near-interface O interstitial in SiO2/Si(110), 0.3 Å into the amorphous SiO2 from interface 1, bonded to 2 Si at charge 0, Fermi level at the VBM of Si, against O2 molecules by DFT (r2SCAN) (remark: one site in one model; the defect moves or rebonds away from this site; not checked against measurements) => defect formation energy E_f for q = 0 -3.54 eV
regular O atom near the interface of SiO2 on Si0.5Ge0.5(001) strained to Si, 0.1 Å into the Si0.5Ge0.5 from interface 2, total charge +1, reaction: H in a bond of the channel → H on the interface's O by HISS (remark: one path at one site in one model; more than one step, with one saddle converged; not checked against measurements) => forward reaction barrier 1.79 eV, reverse reaction barrier 1.77 eV
vitreous LaAlO3, reaction La-O + CH3OH → La-OCH3 + H-O of one molecule with one La-O bond, for one 2.64 Å La–O linkage taken as typical, its attacked La having 7 bonds to O and its outgoing O having 2 to Al and 1 to La, at 92° and 113° to the linkage by r2SCAN+rVV10 (remark: barely checked against measurements; a learned potential made the glass; other bonds change too; probably about 0.2 eV too low, to judge by coupled cluster on molecules; the search is unsure in glasses with a metal; the attacked bond doesn't fully break) => transition-state energy relative to the gas-phase molecule and pristine glass 2.14 eV, reaction barrier measured from the molecule's most stable state beside the bond 0.45 eV
SiH2I2* → SiHI2* + H* step on Ni/Si-terminated NiSi(111) carrying 1.3 preadsorbed N,N'-diisopropylacetamidinate (iPr-amd) ligands per nm², 1.54 nm² cell, iPr-amd: N,N'-diisopropylacetamidinate by optB88-vdW//rev-vdW-DF2 (remark: the same calculation in rev-vdW-DF2 missed its lab check on clean surfaces' barriers) => reverse activation barrier from the separately adsorbed products 1.31 eV
Ga_1 on Ti(0001) by RPBE (remark: the same calculation in r2SCAN+rVV10 missed its lab check on metal adatoms) => adatom adsorption energy, E_ads = E(slab+atom) − E(slab) − E(atom) -2.895 eV
hydroxylated α-cristobalite SiO2(101) (single silanols, 4.9 OH/nm²), C atom (in C6H17HfN2; bonded to 3 H and N; 3.9 Å above the adsorbate-free surface's top heavy atom) of the adsorbed product of the step O-Hf(NEtMe)3* + H2 → O-HfH(NEtMe)2* + HNEtMe (earlier: Hf(NEtMe)4 binds at O-H and loses NEtMe as HNEtMe), coverage = 0.61/nm2 by HSE06 ΔSCF on r2SCAN+rVV10 geometries (remark: not checked against measurements; the product may have lower forms) => carbon 1s core-electron binding-energy shift relative to C bonded to 3 H and N in gaseous Hf(NEtMe)4, averaged over 4 such atoms -0.12 eV
a-In-Zn-O (cation ratio In:Zn = 1:3), Zn atom (with a share of the trapped electrons; neighbours O at 2.01, 2.05, 2.06 and 2.29 Å; nearest metal Zn at 2.63 Å; 1.67 Å from the defect) at an O vacancy with one H 2.5 Å away (charge -1; as H on metal; the missing O was bonded to 1 In and 3 Zn; the metals nearest to the vacant site are Zn at 1.5 Å, Zn at 1.7 Å, In at 2.1 Å, Zn at 2.1 Å and Zn at 3.1 Å) by LAK on r2SCAN geometries (remark: such values missed their lab check; a learned potential made the glass; it may ionize in a larger cell; metals trap two of the electrons, and in HSE06 such forms are almost never as stable as charge +1) => ⁶⁷Zn NMR quadrupolar coupling parameter C_Q -21.4 MHz, η (EFG) 0.57
dissociation of adsorbed BHOC(CH3)(CHC(CH3)(O)) into acac* and BH* on Rh(100), acac: acetylacetonate by harmonic transition-state theory on optB88-vdW//rev-vdW-DF2 (remark: the same calculation in rev-vdW-DF2 missed its lab check on barriers; a lower path, on which other bonds change too, may exist; the barrier may be far too high, as the path may not begin at the reactant's lowest pose; further bonds break past the saddle) => log10 of the site-normalized backward rate constant in s⁻¹ at unit coverages, 300 °C 3.2
CdTe, complex of a H interstitial defect and a H interstitial defect, charge 0, D2d symmetry, local vibrational mode: the highest of 5, mainly a stretch of H-H by PBEsol at r2SCAN's lattice => harmonic vibrational frequency (64-site supercell, single k-point) 3978 1/cm
reaction W((CH3)3CN)2(N(CH3)2)2(g) + NH3(g) → W(s) + 5 HCN(g) + 7 CH4(g) by ωB97M(2) with measured sublimation enthalpies (remark: the same calculation in ωB97M-V missed its lab check) => ΔrH(298 K) 4.31 eV
the gas-phase reaction Al(CH3CH(CH3)O)(CH3)2 + SiCl(OSiH3)3 → Al(CH3)2Cl + Si(OSiH3)3(OCH(CH3)2), second reactant: a molecular model of a chloride; surface modeled: silica by transition-state theory with Eckart tunneling on ωB97M-V//ωB97X-D3(BJ) (remark: not checked against measurements; overstated, as the saddle lies below the reactants) => high-pressure-limit log₁₀(reaction efficiency per collision) at 100 °C -4.9, high-pressure-limit log₁₀(reaction efficiency per collision) at 200 °C -5.7, high-pressure-limit log₁₀(reaction efficiency per collision) at 300 °C -6.1, high-pressure-limit log₁₀(reaction efficiency per collision) at 400 °C -6.3
HfO2, recoiling O atom, monoclinic baddeleyite structure, axes a < b < c, β = 99°, bonded to 3 Hf, 192-atom cell at 0 K, kicked about 3° off [-100], 59° from pointing at a bonded neighbour, on a line that passes 1.0 Å from the Hf atom 3.4 Å ahead, one trajectory after a recoil of 42.8 eV by r2SCAN molecular dynamics (remark: the pseudopotentials are a few % off in the closest collision) => instantaneous KE of the primary recoil (t = 2.48 fs) 40.47 eV, instantaneous KE of the primary recoil (t = 3.98 fs) 37.29 eV, instantaneous KE of the primary recoil (t = 5.53 fs) 33.50 eV, instantaneous KE of the primary recoil (t = 8.27 fs) 28.79 eV, instantaneous KE of the primary recoil (t = 12.55 fs) 8.48 eV, instantaneous KE of the primary recoil (t = 18.43 fs) 15.42 eV
pristine (10-10) face of AlN, ordered monolayer of the carboxylic acid C5H10O2 (R-COOH → RCOO* + H*, R = butyl, H* on a surface anion), molecular coverage 2.59 nm⁻², 2 per periodic cell by rev-vdW-DF2 (remark: this kind of calculation missed its lab check; such changes were mostly too negative) => ΔΦ (vacuum level shift, no band bending) -1.61 eV
TaN (P-62m, #189), Li interstitial defect by DFT (r2SCAN) => Bader charge on Li 0.76 e, local magnetic moment on Li 0 Bohr magnetons, defect relaxation volume 7.1 Å^3, shortest lithium-nitrogen distance 1.63 Å, shortest lithium-tantalum distance 1.96 Å
a-Ga-Zn-O (cation ratio Ga:Zn = 1:5), O atom (bonded to 1 Ga and 2 Zn; 3.79 Å from the defect) at interstitial H (charge -1; as a hydroxyl; nearest metals Ga at 2.2 Å, Ga at 2.5 Å, Zn at 2.6 Å, Zn at 2.6 Å and Zn at 2.9 Å) by DFT (r2SCAN) (remark: such values missed their lab check; a learned potential made the glass; it may ionize in a larger cell; metals trap two of the electrons, and in HSE06 such forms are almost never as stable as charge +1) => ¹⁷O QCC (C_Q) -4.80 MHz, η (EFG) 0.62
InP, complex of a Si-for-In substitution and a H interstitial defect, charge +1, spin 1/2, about C3v symmetry, nucleus: P with 4 In at 2.55 to 2.56 Å, 8.67 Å from the atom with the most spin, mean of 3 alike by DD-PBE0 on HSE06 geometries (remark: this charge is never the stable one; the isotropic part lacks core polarization) => ³¹P Fermi contact hyperfine constant 28.9 MHz, b(³¹P) (A∥ = a + 2b) 4.92 MHz
amorphous In-Ga-Zn oxide (In:Ga:Zn = 1:3:6), Zn atom (neighbours O at 1.87, 1.90, 1.97 and 2.29 Å; nearest metal Ga at 2.91 Å), defect-free, quenched sample 5 by r2SCAN ΔSCF (remark: not checked against measurements; a learned potential made the glass) => core-electron binding energy shift ΔCEBE of Zn 2p from the Zn mean in the defect-free film 0.47 eV
a-In-Ga-O (cation ratio In:Ga = 3:1), Ga atom (bonded to 5 O; to 4 O without the defect; 3.78 Å from the defect) at an O vacancy holding one H (charge +1; as H on metal; the missing O was bonded to 3 In and 1 Ga; nearest metals In at 2.0 Å, In at 2.4 Å, Ga at 2.5 Å, In at 2.6 Å and In at 2.8 Å) by DFT (r2SCAN) (remark: not checked against measurements; a learned potential made the glass; includes a lasting rearrangement of the glass; without the cell's charged background, about 0.2 eV higher per unit of positive charge; with the core hole its sign may differ) => initial-state Ga 1s binding energy relative to the average for gallium in the defect-free film -0.29 eV, initial-state Ga 1s core-level binding energy shift relative to the same atom in the defect-free structure 0.12 eV
single tantalum adatom at the B-type step edge, with its triangular microfacet, on zinc (0001) by transition-state theory on PBEsol (remark: the same calculation in r2SCAN+rVV10 missed its lab check on barriers; the prefactor is assumed, and may be tenfold off) => single-path rate of terrace migration by hopping at 25 °C 3.2e-06 s⁻¹, single-path rate of terrace migration by hopping at 100 °C 0.019 s⁻¹, single-path rate of terrace migration by hopping at 250 °C 410 s⁻¹, single-path rate of terrace migration by hopping at 400 °C 110000 s⁻¹
uncovered TiN(100) substrate, one impact of a neutral 35 eV Ar atom, normal incidence (polar angle 0°), impact parameter 0.1 Å to the highest atom (N), 0.10 Å to top N and 0.10 Å to Ti 2.2 Å below the top, slab temperature 0 K, at the force maximum on the projectile by RPBE on r2SCAN geometries (remark: not checked against measurements; one trajectory, not a mean) => E_pot − E_pot(slab at rest, projectile at ∞) 18.35 eV
the third intermediate in the aqueous cleavage of the Zr-O bond of Zr(OH)3-OZr(OH)3 (a cluster model of ZrO2) by HO2⁻ (keeping its O-O bond), 3 further explicit waters, etchant at 1 mol/L, a path on which the metal first binds the new group; at this point: with the bond whole and a new group other than water on the metal by ωB97M-V/SMD//B3LYP-D4 => Wiberg bond index (WBI) for the Zr-O bond to the departing group 0.45
Si(111) capped by a monolayer of F, one on each topmost Si, etch step (*Si)2SiF2 + Br(g) → (*Si)SiBrF2 + *Si• (Br• breaking the Si-Si back bond; once the site has reacted with 1 F2), 1.15 nm² surface cell by HSE06-D3(BJ)//r2SCAN+rVV10 (remark: not checked against measurements; an adsorbed atom starts beneath the surface; the path was followed in a higher electronic state; without the halogen atom's spin-orbit coupling) => reaction energy from the separated reactants to the product -1.64 eV
alpha-Al2O3 (R-3c, #167), complex of a Mg-for-Al substitution and a Si-for-Al substitution, charge -1, spin 1/2, about C1 symmetry, nucleus: Mg with 6 O at 1.94 to 2.09 Å, part of the defect, 3.11 Å from the atom with the most spin by r2SCAN on HSE06 geometries (remark: this charge is never the stable one) => ²⁵Mg NQCC 3.48 MHz, spin-up minus spin-down electron count in the atom's Voronoi cell 0.001 electrons
periodic bulk crystal of CoO (Fm-3m), etch reaction CoO(s) + 2 CH3COOH(g) → Co(CH3COO)2(g) + H2O(g) by RPBE//r2SCAN+rVV10 (remark: only r2SCAN+rVV10 has a lab check's verdict; another spin state is close in energy) => overall reaction energy per atom removed 0.13 eV